1. HBr adsorbed on the clean IrO₂(110) surface, coverage 0.83 per nm², reacted: split into Br (on Ir) and H (on O), 1 Br-H bond opened: vdW-DF2 (remark: the thin slab distorts) shortest bond from adsorbate Br to surface Ir 2.51 Å